Simulation summary

At the LAK ΔSCF on r2SCAN geometries level, a Ga atom (neighbours O at 1.82, 1.85 and 1.87 Å; H at 1.60 Å; nearest metal Zn at 2.88 Å; 1.6 Å from the defect) at an O vacancy holding two H (charge +2; as one H on metal and a hydroxyl; the missing O was bonded to 1 In and 2 Ga; nearest metals Ga at 1.7 Å, In at 2.2 Å, Ga at 2.5 Å, Zn at 3.0 Å and Ga at 3.5 Å) in amorphous InGaZnO₄ with a low mass density of 5.53 g cm⁻³ (remark: not checked against measurements; a learned potential made the glass; without the cell's charged background, about 0.2 eV higher per unit of positive charge) shows a Ga 2p chemical shift in binding energy, referenced to the average of all Ga sites in the defect-free film of 0.12 eV.